crystal & space group & system & functional & remark & ionization energy [eV] & lab value \\
\hline
(010)-oriented Ag2CdGeSe3Te surface & Cm & 16.8 Å film & HISS & - & 6.39 & - \\
ordered Hf0.75Ti0.25Te2 & - & two-dimensional crystal & HSE12 & - & 4.89 & - \\
CaAl2Se4 & I422 & (100) surface, 7.4 Å film & SCAN & - & 6.50 & - \\
(100)-oriented RbCaCl3 surface & I4/mcm & 7.4 Å film & HSE06 & - & 7.96 & - \\
(11-20)-oriented ordered Sn0.5Si1.5GeC surface & P3m1 & 9.0 Å film & r²SCAN & - & 4.89 & - \\
AsP5 & Cm & two-dimensional crystal, 2 layers & r²SCAN+D3(BJ) & doubtful & 5.07 & - \\
(11-20)-oriented AgAlS2 surface & R-3m & 12.3 Å film & HSEsol & - & 6.50 & - \\
ordered HfPtS1.5Se2.5 & - & neutral sulfur on the platinum site (SPt) in a sheet, 36-atom cell & HISS & doubtful & 6.37 & - \\
(010)-oriented AgInSTe surface & Cc & 4.3 Å film & r²SCAN & - & 5.87 & - \\
Bi2Te3 & Pnma & two-dimensional crystal, 2 layers & r²SCAN+D3(BJ) & - & 5.18 & Bi2Te3 (R-3m): ionisation energy = 5.3 eV (photoemission threshold) \\
(100)-oriented ordered Mg0.5Zn0.5O surface & Pmma & 14.8 Å film & r²SCAN+D4 & - & 5.31 & - \\
InGa3AlP5 & Imm2 & (100) surface, 7.8 Å film & HSE06 & - & 5.77 & - \\
(010)-oriented Ga4NP2As surface & Cm & 5.6 Å film & LDA & - & 5.51 & - \\
CdSbO2Cl & P21/m & (110) surface, 13.2 Å film & SG4 & - & 6.14 & - \\
Sn3SeTe2 & P-3m1 & (11-20) surface, 8.7 Å film & WC & - & 4.49 & - \\
(11-20)-oriented ordered In0.25Ga0.75P0.75As0.25 surface & R3m & 5.9 Å film & HSE06 & - & 5.70 & - \\